Calculated properties

Compound & Space group & System & Functional & Surface energy [J/m2] \\
\hline
As$_{2}$H$_{6}$Si$_{3}$ & I$\bar{4}$3m & (111) slab & r2SCAN & 0.02 \\